{"compound": "WVTiC3", "space_group": "P-6", "method": "PET-OMat-S (machine-learned potential)", "formation energy [eV per atom]": -0.2}
{"compound": "SrYGa2", "space_group": "No. 38", "method": "PBEsol", "bulk resistivity at room temperature [μΩ cm]": 78}